DFT results

1. Ga$_{2}$Al$_{2}$BP$_{5}$ [Cm, #8], neutral vacant gallium site (site 1 of 2), calculated in a cell of 30 atoms: DFT (PBE) average outward movement of the atoms coordinating the defect site -0.241 Å, maximum host-atom displacement 0.273 Å